First-principles data

formula; case; functional; remark; per-cell infrared absorption intensity for light polarized normal to the surface [km/mol]
α-cristobalite SiO2(101) surface with 4.9 single silanol groups per nm²; "band of the bend of OH bonded to Si (the higher in wavenumber of 2 such; one mode per cell) at the reacting site after the step Ge-O-H* + Hf(NMe2)4 → Ge-O-Hf(NMe2)3* + HNMe2 (earlier: GeCl4 binds at O-H and loses Cl as HCl, then H2O replaces the grafted group's Cl with OH, releasing HCl (three times)), cell covering 1.6 square nanometres"; rev-vdW-DF2; "not checked against measurements; the product may have lower forms"; 100